First-principles data

Q: What does PBE give for CaSnZr2S6 (P4/mmm) (remark: without LO-TO splitting)?
A: The highest Γ-point phonon frequency is 427 cm⁻¹.

Task: estimate the MACE-MPA-0 (machine-learned potential) result for HfPb2S6Sn (Amm2, #38) (remark: doubtful: it relaxed to a cell whose proportions differ from the given one's by over 8%).
Answer: ΔE_f -0.7 eV/atom

Q: What does rVV10 give for NbS2 (Pa-3, #205) (under an applied pressure of 8 GPa)?
A: The electronic density of states near the Fermi level (within about 0.4 eV) is 0.860 states/eV per atom.

Task: estimate the SevenNet-0+D3(BJ) (machine-learned potential) result for Gd2O8SiW (I-4, #82).
Answer: volume 12 Å3/atom

Task: estimate the HSE06 result for Sr2HfZrO6 (I4/m) (-3% biaxial strain in the (110) plane).
Answer: calculated E_g 5.5 eV

Task: estimate the SevenNet-l3i5 (machine-learned potential) result for AgAs2BaRh (I-4m2, #119) ((001) in-plane biaxial strain of -1.5%).
Answer: volume 22 Å3/atom

Q: What does PBE give for ordered In0.4Al0.6Sb (R3m, #160)?
A: The CBM effective mass is 0.03 mₑ.

Task: estimate the PBEsol result for BiK2SbTe4 (C2/m, #12).
Answer: calculated density 5.402 g/cm^3, average nearest-neighbor distance ⟨d_NN⟩ 3.185 Å, lattice parameter along the a axis 16.57 Å, lattice constant b 4.469 Å, c 7.725 Å and conventional unit cell angle β 98.86 degrees